Computed values

pristine Ag(111), Cl atom (bonded to 3 Ag of the surface) of the adsorbed product of the step MoO2Cl2 → MoO2Cl* + Cl*, adsorbed at a surface density of 0.87 × 10¹⁴ per cm² | r2SCAN+rVV10 (remark: the product may have lower forms) | length of the shortest bond from chlorine to surface silver 2.61 Å | Cl-Ag bond length to surface (max) 2.64 Å | height above the topmost non-hydrogen atom of the adsorbate-free surface 2.0 Å